amorphous InGaZnO4, H atom (neighbours Zn at 1.65 Å (which has 3 O), Zn at 1.71 Å (3 O); nearest O at 2.92 and 3.00 Å) at an O vacancy holding one H (charge +1; as H on metal; the missing O was bonded to 1 Ga and 3 Zn; nearest metals Zn at 1.8 Å, Zn at 1.9 Å, Zn at 2.6 Å, Ga at 3.0 Å and In at 3.4 Å) | r2SCAN meta-GGA (remark: such values missed their lab check, which had only other elements; a learned potential made the glass; the sign means little, as η is near 1) | ²H QCC (C_Q): 0.043 MHz | η_Q: 0.90
a-SiO2 (4.1 OH/nm²), (dimethylamino)trimethylsilane adsorbed, 1.45 nm² of surface per supercell | ωB97M-V//r2SCAN+rVV10 (remark: not checked against measurements; one patch of a glass that a learned potential made; the slab has a lower form) | molecular E_ads, negative for exothermic adsorption: -1.06 eV